Calculated properties

compound	symmetry	system	functional	work function Φ [eV]
PdAu2Zn6	C2/m	(100) surface, 8.3 Å film	LDA	4.54
rhombohedral MoVTi2C4(11-20) slab	R3m	4.5 Å film	r2SCAN	4.12
orthorhombic In5Ag(010) slab	Cmmm	13.1 Å film	r²SCAN+D3(BJ)	4.25
tetragonal IrRuSrSi2(100) slab	I-4m2	6.2 Å film	MVS	3.88